formula; space group; case; method; remark; result
SrPdAs; No. 187; -; PBEsol; doubtful: the average over energy may be far from the value at the Fermi level itself, and can even change the other way; density of states within about 0.2 eV of the Fermi energy 0.504 states/eV per atom
VNi; No. 123; -0.5% uniaxial strain along [001]; MEAM (force field); -; "ΔE vs. the undeformed cell 0.321 meV/atom; uniaxial stress σ (positive in tension) -1.668 GPa"
NiOF3; No. 12; -; rVV10; -; E_f -1.3 eV per atom
BaTaO3; No. 221; -; r2SCAN; -; "ρ 8.852 g/cm^3; mean nearest-neighbour distance 2.217 Å; length of lattice vector a 4.096 Å; average distance from the Ba site to its 12 nearest neighbors 2.896 Å"